First-principles data

formula	space group	system	theory	remark	result
Zr₃SnCGe₃	P3m1	-	r2SCAN	-	lowest zone-center optical phonon frequency (negative if imaginary) -76.81 1/cm
MnSi₄	Im3̄m	-	r2SCAN	doubtful	lowest zone-center optical phonon frequency (negative if imaginary) -81.57 1/cm
Nb₃CuO₈	C2/c	-	MACE-MPA-0 (machine-learned potential)	-	lowest zone-center optical phonon frequency (negative if imaginary) 67.28 1/cm
Li2H6PtO6	P-3	-0.75% biaxial strain in the (0001) plane	MACE-MPA-0+D3(BJ) (machine-learned potential)	-	lowest zone-center optical phonon frequency (negative if imaginary) 179.0 1/cm
Nb₂Ba₂O₇	C2/m	P = 4 GPa	PBEsol	-	lowest zone-center optical phonon frequency (negative if imaginary) -65.33 1/cm
Zn₃Hg₃Mg₂Se₈	P3m1	-	r2SCAN	-	lowest zone-center optical phonon frequency (negative if imaginary) 14.73 1/cm; lattice thermal conductivity perpendicular to the c axis at room temperature 1.562 W/m·K
TiYLa₂	Pmmm	-	PBEsol	-	lowest zone-center optical phonon frequency (negative if imaginary) 60.82 1/cm
gurimite (V₂Ba₃O₈)	-	(0001) biaxial strain, ε = -1%	PBEsol	-	lowest zone-center optical phonon frequency (negative if imaginary) 35.60 1/cm; orientationally averaged electronic relative permittivity ε_r,∞ 4.062; long-wavelength index of refraction (isotropic average) 2.015; linear birefringence (e-ray index minus o-ray index) 0.011
CdI2-type SiS₂	-	-	BEEF-vdW	-	lowest zone-center optical phonon frequency (negative if imaginary) 225.9 1/cm
Cs₃SbTe₃	R3m	-	MACE-MPA-0 (machine-learned potential)	-	lowest zone-center optical phonon frequency (negative if imaginary) 28.86 1/cm
Ga2SiSe	I-42d	-	r2SCAN	-	lowest zone-center optical phonon frequency (negative if imaginary) 74.21 1/cm; average κ_L at room temperature 11.72 W/m·K; lattice thermal conductivity perpendicular to the c axis at room temperature 11.90 W/m·K; phonon thermal conductivity along the c-axis at room temperature 11.37 W/m·K; mean phonon thermal conductivity κ_ph at room temperature, excluding phonon-isotope scattering 12.03 W/m·K
RhNaSe₂	R3̄m	-	PET-MAD-S 1.6 (machine-learned potential)	-	lowest zone-center optical phonon frequency (negative if imaginary) 127.3 1/cm